1. Ru(CH3C(O)CHC(CH2)O)(acac)2 adsorbed on Ru(10-15), acac: acetylacetonate: rev-vdW-DF2 q_Bader(ads) -1.75 e, adsorbate-induced work function change, one adsorbate per 1.69 nm² -0.73 eV, largest harmonic frequency of the adsorbed species 3099 cm-1
2. diamond cubic elemental silicon, In–vacancy pair (In_Si–V_Si), charge -2, spin 1/2, about C2h symmetry, nucleus: Si with 3 Si at 2.34 to 2.39 Å and 1 In at 2.83 Å, with the most spin, mean of 4 alike: r²SCAN on HSE06 geometries spin-up minus spin-down electron count in the atom's Voronoi cell 0.149 electrons
3. N on O's site in amorphous InGaZnO4, at an O site originally bonded to Ga at 1.93 Å, Zn at 1.95 Å, Ga at 1.97 Å, Fermi level at the conduction band minimum, against ½N2 and ½O2: DD-PBE0 (remark: a learned potential made the glass; not checked against measurements, and a related check on crystals missed; a single hole may be bound too weakly; one site in one model) E_f (q = 0) 4.42 eV
4. 4H-carborundum, As–vacancy defect pair (As_Si–V_C), 4H polytype, charge +2, spin 1/2, on the hexagonal site of C and the hexagonal site of Si, about C3v symmetry, nucleus: Si with 4 C at 1.88 to 1.91 Å, 6.16 Å from the atom with the most spin, mean of 3 alike: HSE06 spin-up minus spin-down electron count in the atom's Voronoi cell 0.008 electrons, spin-up minus spin-down s occupation in the atom's PAW sphere 0.001 electrons, atomic p spin population ρ_p (PAW sphere) 0.002 electrons, d-orbital spin population in the atom's PAW sphere 0.002 electrons